At the r²SCAN+rVV10 level, the reaction Si-H + H2O → Si-OH + H2 of one molecule with one Si-H bond in non-crystalline SiCN hydrogenated to 21 at.% H (cell formula Si46N32C26H28) (at one 1.46 Å bond picked as typical, with the attacked Si bonded to 1 H and 3 N, and the leaving H to 1 Si, at the transition state) (remark: the glass is a bond-switching model) shows an imaginary-mode wavenumber with the rest of the host held rigid of 1147 cm⁻¹, a Si···H separation of the attacked centre and the leaving atom of 1.67 Å, a Si–O distance (attacked atom to the molecule's O) of 1.83 Å, an interatomic distance between the reacting molecule's O and the migrating H of 1.33 Å and a separation between the leaving and transferred hydrogen atoms of 0.97 Å.